Computed values

Mg₆S₅Te (Cm) | PBEsol | lowest Γ-point phonon frequency excluding acoustic modes (imaginary reported as negative) 45.06 1/cm | ε∞ (isotropic average) 4.486 | zero-frequency electronic refractive index (directional average) 2.118
In5PAs3Sb (Imm2) | BLYP | atomic volume 32.3 Å3/atom
V₃Cr₅ (P4/mmm) | HSE06 | DOS near EF (about ±0.2 eV) 0.467 states/eV per atom
SrLa2SnO6 (R3), on the lattice of CaLa2SnO6 | HSE06 | computed direct gap Eg,dir 5.990 eV
La2TaNb3Ru4 (C222) | r2SCAN | E_form -0.26 eV/atom
Ba₃Zr₂PbO₉ (P3̄m1), -0.75% isotropic strain within the (0001) plane | PBEsol | atomic volume 14.8 Å3/atom
AgAuBr4 (C2/c) | r2SCANh | computed band gap 1.06 eV
Fe5W3 (R32) | r2SCAN | ρ 13.14 g/cm^3 | ⟨dNN⟩ 2.419 Å | lattice parameter a 6.628 Å | lattice constant c 8.280 Å | average distance from the W site to its 14 nearest neighbors 2.746 Å